PtSSe, 2D slab by DFT-LDA (remark: doubtful) => E<sub>vac</sub> − E<sub>VBM</sub> 6.25 eV
Sn<sub>2</sub>ZrPtS<sub>4</sub>Se<sub>4</sub>, 2D slab, +0.75% uniaxial strain in its plane, at right angles to a shortest lattice vector by DFT (PBEsol) => E<sub>vac</sub> − E<sub>VBM</sub> 5.86 eV